CsCl-type ScCd | GGA-PBE | bulk modulus B0: 68 GPa
K3SbO3 in I-43m, no. 217 | SevenNet-l3i5 (machine-learned potential) | bulk modulus B0: 23 GPa
Cd2MgS2Se in P3m1, no. 156 | PET-OMat-S (machine-learned potential) | bulk modulus B0: 50 GPa
Sn6C5Ge in R3 | PET-MAD-S 1.6 (machine-learned potential) | bulk modulus B0: 109 GPa